SiO2 on Si(110), Si atom (bonded to 1 H at 1.52 Å, 1 O at 1.72 Å and 3 Si at 2.35 to 2.43 Å; bonded to the added H; 0.5 Å into the Si from the interface) at interstitial H (charge -1; 0.1 Å into the Si from the interface) in a stack by r2SCAN ΔSCF on HSE06 geometries (remark: atoms' shifts narrowly missed their lab check; one small model of the interface; the frozen core made Si's shifts 12% too large in test molecules) -> Si 2p binding energy shift with respect to the average in the interior of defect-free silicon -0.09 eV